Computed values

Task: estimate the r2SCAN result for the ordered Sn₀.₅Ge₀.₂₅Si₀.₂₅ (211) surface [I-42d].
Answer: E_surf 0.95 J m-2

Task: estimate the r2SCAN result for the (10-14) surface of Lu2O3 [R-3c].
Answer: E_surf 1.62 J m-2

Task: estimate the r2SCAN result for the (100) surface of Ra2Sr4Ge3N4 [Ccce].
Answer: E_surf 0.24 J m-2

Task: estimate the r2SCAN+rVV10 result for the Se₅S (010) surface [C2/c].
Answer: E_surf 0.16 J m-2

Task: estimate the r2SCAN+rVV10 result for the (20-21) surface of TiTa₂ intermetallic [P-3m1].
Answer: E_surf 2.60 J m-2

Q: What does r2SCAN+rVV10 give for the NiPtS₂Br₂ (0001) surface [P-3m1]?
A: The E_surf is 0.14 J m-2.

Q: What does r2SCAN+rVV10 give for the ScInSb₂B₃N₃Te₆ (0001) surface [P3]?
A: The E_surf is 0.16 J m-2.

Task: estimate the r2SCAN result for the In₃Te₂S (011) surface [Imm2].
Answer: E_surf 0.18 J m-2

Task: estimate the r2SCAN+rVV10 result for the CuPt-ordered GaAs₀.₅P₀.₅ (01-18) surface [R3m].
Answer: E_surf 0.94 J m-2

Task: estimate the PBEsol result for the (113) surface of LiSc₂Zn₄Al intermetallic [P4/mmm] (remark: perhaps lowered by a distortion).
Answer: E_surf 1.39 J m-2

Q: What does r2SCAN give for the (100) surface of cadmium scandium indium oxide (CdSc₄InO₈) [F-43m]?
A: The E_surf is 0.67 J m-2.

Q: What does r2SCAN+rVV10 give for the (010) surface of lithium beryllium tin telluride (Li₂BeSnTe₄) [Pm]?
A: The E_surf is 0.30 J m-2.